Within r²SCAN, Cs6BiSbS6 (space group R3m) is found to have a formation enthalpy of -1.10 eV/atom.
In2Sc3Ga2P7 (space group I4mm) was studied in PBEsol, where its formation enthalpy equals -0.59 eV/atom.
PbHg2ZnSe4 (space group Pm) was studied in optB88-vdW, where its formation enthalpy equals -0.38 eV/atom.
La2NiAlO6 (space group R-3) was studied in LDA (remark: doubtful: it includes the strain energy of another functional's geometry), where its formation enthalpy equals -2.99 eV/atom.
Ba2EuSb2 (space group P-3m1) was studied in r²SCAN, where its formation enthalpy equals -1.19 eV/atom.
Within MACE-MPA-0 (machine-learned potential), La2Mo2Al2C (space group C2/m) is found to have a formation enthalpy of -0.25 eV/atom.
Nb2Co3Ag2 (space group R3m) was studied in PBEsol, where its formation enthalpy equals 0.34 eV/atom.
cubic K3AlF6 (starting from the Fm-3m structure) was studied in MS2 (remark: doubtful: it includes the strain energy of another functional's geometry), where its formation enthalpy equals -3.09 eV/atom. Experimentally, K3AlF6 (tetragonal, I41/a) has a formation enthalpy of -3326.3 kJ/mol, or -3.4475 eV/atom (298 K).
Within PBEsol, Co2PtSiGe (space group Amm2) is found to have a formation enthalpy of -0.21 eV/atom.
In2MnZnF6 (space group Fm-3m) was studied in r²SCAN, where its formation enthalpy equals -2.34 eV/atom.
Within r²SCAN, Zr6C (space group P-31m) is found to have a formation enthalpy of -0.27 eV/atom.
Ni3Ir4 (space group I4/mmm) was studied in SOGGA (remark: doubtful: it includes the strain energy of another functional's geometry), where its formation enthalpy equals 0.04 eV/atom.
Ca2GeO4 (space group Ama2) was studied in PBEsol+D3(BJ) (remark: doubtful: it includes the strain energy of another functional's geometry), where its formation enthalpy equals -2.63 eV/atom.
Within rev-vdW-DF2, Ge2SnC2 (space group Imm2) is found to have a formation enthalpy of 0.75 eV/atom.
Ba2Li2STeF2 (space group P4mm) was studied in PBEsol, where its formation enthalpy equals -2.41 eV/atom.
Within MACE-MPA-0 (machine-learned potential), Nb4B2TiSe (space group P-6m2) is found to have a formation enthalpy of -0.44 eV/atom.
Within PBEsol, PuRhIn (space group P-62m) (remark: not the ground state) is found to have a formation enthalpy of -0.55 eV/atom.
Rh4PdSi2 (space group R-3m) was studied in PBEsol, where its formation enthalpy equals -0.51 eV/atom.
In2GaAl2As5 (space group I-4m2) was studied in mBEEF, where its formation enthalpy equals -0.47 eV/atom.
RhTeBr (space group C2/m) was studied in rev-vdW-DF2, where its formation enthalpy equals -0.53 eV/atom.
Ti2Ru7 (space group Fmmm) was studied in HSE06 (remark: doubtful: it includes the strain energy of another functional's geometry), where its formation enthalpy equals -0.03 eV/atom.
MgIrLi2 (space group F-43m) was studied in PBEsol, where its formation enthalpy equals -0.07 eV/atom.
Pd3Zn (space group Fm-3m) was studied in r²SCAN, where its formation enthalpy equals -0.31 eV/atom.
Within PET-MAD-S 1.6 (machine-learned potential), Cs2SiF2Br2Cl2 (space group Fmmm) is found to have a formation enthalpy of -2.24 eV/atom.
Within r²SCAN, Pd5NiGe4 (space group Pm) (remark: doubtful: it includes the strain energy of another functional's geometry) is found to have a formation enthalpy of -0.37 eV/atom.
Cr7Sn (space group I4/mmm) was studied in SevenNet-0 (machine-learned potential) (remark: doubtful: it relaxed to a cell whose proportions differ from the given one's by over 8%), where its formation enthalpy equals 0.11 eV/atom.
Within HSE06, Y4TiP5 (space group I4/m) (remark: doubtful: it includes the strain energy of another functional's geometry) is found to have a formation enthalpy of -1.64 eV/atom.
Hf2Ir (space group I4/mcm) was studied in r²SCAN, where its formation enthalpy equals -0.79 eV/atom.
Within HSE06, TiZrSnS6 (space group R3) (remark: doubtful: it includes the strain energy of another functional's geometry) is found to have a formation enthalpy of -1.12 eV/atom.
HfSe3 (space group Cmcm) was studied in LDA (remark: doubtful: it includes the strain energy of another functional's geometry), where its formation enthalpy equals -1.03 eV/atom.
Pb2Hg2SSe3 (space group Cm) was studied in SCAN+rVV10 (remark: doubtful: it relaxed to a cell whose proportions differ from the given one's by over 8%), where its formation enthalpy equals -0.33 eV/atom.
Cd5Hg3S7Te (space group Cm) was studied in PBEsol, where its formation enthalpy equals -0.41 eV/atom.